First-principles data

Cr<sub>2</sub>YC<sub>2</sub> (Fddd, orthorhombic) was studied in DFT (r2SCAN), where its formation energy from the elements equals -0.21 eV per atom.
Within DFT (r2SCAN), InZnAg<sub>4</sub> (P4/mmm, tetragonal) is found to have a formation energy from the elements of -0.01 eV per atom.
CuMnCaAs<sub>2</sub> (I-4m2, tetragonal) was studied in DFT (r2SCAN), where its formation energy from the elements equals -0.69 eV per atom.
ZrIBr2 (Ama2) was studied in r²SCAN+rVV10, where its formation energy from the elements equals -1.42 eV per atom.
Within r²SCAN+rVV10, Tl2HgZnCl6 (C2/m) is found to have a formation energy from the elements of -1.15 eV per atom.
Pd<sub>2</sub>Hf (Cmcm, orthorhombic) was studied in DFT (r2SCAN), where its formation energy from the elements equals -0.81 eV per atom.
Ti4Co3Pd (R-3m) was studied in DFT (r2SCAN), where its formation energy from the elements equals -0.38 eV per atom.
MnCu<sub>2</sub>SbO<sub>4</sub> (P-3m1, trigonal) was studied in r²SCAN+U, where its formation energy from the elements equals -1.05 eV per atom.
SnNpF<sub>6</sub> (Fm-3m, cubic) was studied in r²SCAN+U, where its formation energy from the elements equals -3.28 eV per atom.
Within DFT (r2SCAN), Cu<sub>2</sub>Ir<sub>7</sub>Y<sub>2</sub>La (R-3m, rhombohedral) is found to have a formation energy from the elements of -0.66 eV per atom.
Within DFT (r2SCAN), MnCoB (Pnma) is found to have a formation energy from the elements of -0.32 eV per atom.
Within DFT (r2SCAN), Sc<sub>9</sub>C<sub>2</sub>Bi<sub>3</sub> (P-3m1, trigonal) is found to have a formation energy from the elements of -0.65 eV per atom.
Ga<sub>4</sub>Cr<sub>2</sub>Hf (I4/mmm, tetragonal) was studied in DFT (r2SCAN), where its formation energy from the elements equals -0.23 eV per atom.
Y<sub>3</sub>CaTe<sub>4</sub> (Cmmm, orthorhombic) was studied in r²SCAN+rVV10, where its formation energy from the elements equals -1.63 eV per atom.
Within DFT (r2SCAN), Ca8In (I4/mmm) is found to have a formation energy from the elements of -0.11 eV per atom.
Sr6Bi3O (Cmc21) was studied in r²SCAN+rVV10, where its formation energy from the elements equals -1.36 eV per atom.
GaOF (P2<sub>1</sub>/c, monoclinic) was studied in DFT (r2SCAN), where its formation energy from the elements equals -2.41 eV per atom.
FeP<sub>2</sub>O<sub>7</sub> (P2<sub>1</sub>/c, monoclinic) was studied in r²SCAN+U, where its formation energy from the elements equals -2.05 eV per atom.
Within DFT (r2SCAN), Sc<sub>2</sub>LiSbO<sub>6</sub> (R3, rhombohedral) is found to have a formation energy from the elements of -2.81 eV per atom.
Hf<sub>3</sub>Ba<sub>2</sub>Se<sub>8</sub> (C2/m, monoclinic) was studied in r²SCAN+rVV10, where its formation energy from the elements equals -1.78 eV per atom.
CaY2Au6 (P6/mmm) was studied in DFT (r2SCAN), where its formation energy from the elements equals -0.79 eV per atom.
GaCoMo (F-43m, cubic) was studied in DFT (r2SCAN), where its formation energy from the elements equals -0.08 eV per atom.
Within r²SCAN+rVV10, AlCdCuTe<sub>3</sub> (Cm, monoclinic) is found to have a formation energy from the elements of -0.42 eV per atom.
Within DFT (r2SCAN), WVP<sub>2</sub> (P-3m1, trigonal) is found to have a formation energy from the elements of -0.67 eV per atom.